bare (111) slab of bixbyite-phase In2O3, surface O atom (bonded to 3 In, and to C of the adsorbate; 0.2 Å above the adsorbate-free surface's top heavy atom) beside intact adsorbed hexafluoroacetylacetone (enol), adsorbate coverage of 0.56 per nm² by r2SCAN+rVV10 -> min. O-In bond distance 2.30 angstrom, O-In bond length (max) 2.45 angstrom, substrate–adsorbate bond distance d(O–C) 1.41 angstrom